Computed values

formula & space group & system & theory & remark & result \\
\hline
Ru4RhAl5 & P4/m & - & HSE06 & doubtful: it includes the strain energy of another functional's geometry & formation energy -0.96 eV/atom \\
monoclinic HgPb2ZnTe4 & C2/m & lattice fixed to that of HgSn2ZnTe4 & r2SCAN & without LO-TO splitting & highest zone-center phonon 126 cm-1 \\
monoclinic AlB3N3Sb & Cm & - & vdW-DF2 & - & density of states within about 0.2 eV of the Fermi level 0.101 states/eV per atom \\
trigonal Rb2LiIrI6 & P-3m1 & - & r2SCAN+SOC & - & formation energy -1.15 eV/atom \\
monoclinic RbKO2 & C2/c & - & LDA & - & electron effective mass 0.93 m_e \\
ScSeH & P-6m2 & - & LDA & - & hole mass (harmonic mean over directions) 0.075 m_e; shear modulus (Hill average) 88.84 GPa; Young's modulus (Hill average) 209.8 GPa; elastic constant C11 221.7 GPa; elastic constant C12 56.44 GPa \\
MgCdHg2Se4 & Pm & on the lattice of MgCdHg2S4 & PBEsol & doubtful: a control may not isolate what it is meant to, or may not be quite as described & computed smallest direct gap 0.747 eV \\
trigonal Pb5SnSe3Te3 & P3m1 & - & revTPSS & doubtful & hole mass (harmonic mean over directions) 0.115 m_e \\